[rev-vdW-DF2] HCO on Ru(0001) with 1.3 dmpd nm⁻² preadsorbed, 1.59 nm² cell, dmpd: 2,4-dimethylpentadienyl (remark: an adsorbed state may be short-lived): total net Bader charge summed over the adsorbate atoms = -0.48 e, adsorption-induced work function change = -0.02 eV, highest unscaled harmonic adsorbate frequency ω_max = 2817 cm^-1
[rev-vdW-DF2] CHNC on the Al/Ru-terminated (110) surface of RuAl: total net Bader charge summed over the adsorbate atoms = -0.79 e, adsorbate-induced work function change, one adsorbate per 1.01 nm² = 0.08 eV, highest unscaled harmonic adsorbate frequency ω_max = 2918 cm^-1
[rev-vdW-DF2] CH₃O on the (100) surface of iridium: total net Bader charge summed over the adsorbate atoms = -0.38 e, adsorbate-induced work function change, one adsorbate per 1.19 nm² = -0.47 eV, highest unscaled harmonic adsorbate frequency ω_max = 3017 cm^-1
[r2SCAN+rVV10] NH₂ on As-S-dimer-terminated GaAs(100) with (2×2) periodicity, molecular adsorption, coverage 0.78 nm⁻² (remark: a bond of the surface opens): q_ads (Bader, net) = -0.38 e, adsorption-induced vacuum level shift = -0.29 eV, absolute net spin population of the adsorbate from Hirshfeld analysis = 0.21 Bohr magnetons